{"formula": "RuTi₂", "sg": "I4/mmm, No. 139", "xc": "r2SCAN-L", "DOS within ~0.4 eV of EF [states/eV per atom]": 1.030}